Calculated properties

Calculations on the gas-phase dissociative ionization e⁻ + Nb(iPr)Cl4 → Nb(iPr)Cl3⁺ + Cl + 2 e⁻ with PBE0-D3(BJ)//ωB97X-D3(BJ) (remark: not checked against measurements) yield a thermochemical threshold energy at 0 K of 10.22 eV.